DFT results

Formula; Space group; Case; Theory; Remark; Result; measured
orthorhombic LaSc₂O₄; Cmcm, #63; -; r²SCAN; -; atomic volume 13 Å^3/atom; -
orthorhombic Ca₃Pd₃Hg; Cmcm, #63; -; r²SCAN; -; "density 6.61 g/cm3; formation energy ΔEcp relative to the most competing phases 10 meV per atom; atomisation energy per atom 3.40 eV atom⁻¹; electronic DOS g(EF) 0.35 per eV per atom"; -
monoclinic RbSnS₄; P2₁/c, #14; (100) facet; r2SCAN+rVV10; -; surface energy σ 0.4 J/m2; -
monoclinic CaCr(PO₄)₂; C2/m, #12; -; r2SCAN+U; -; atomic volume 12 Å^3/atom; -
scheelite-type strontium molybdate(VI); I4₁/a, #88; -; r²SCAN; -; "density 4.69 g/cm3; formation energy ΔEcp relative to the most competing phases -256 meV per atom; atomisation energy per atom 5.90 eV atom⁻¹"; density = 4.701 g/cm³ (tetragonal, 298 K)
Mn2Ru7; P-3m1; -; r²SCAN; -; compression modulus 235 GPa; -
tetragonal MgAgHg; I4mm, #107; -; r²SCAN; -; theoretical energy gap 0.0 eV; -
triclinic Y₂₄Al₇MoO₄₈; P1, #1; -; r²SCAN; the magnetic order is undecided; magnetic moment per atom 0.0 Bohr magnetons per atom; -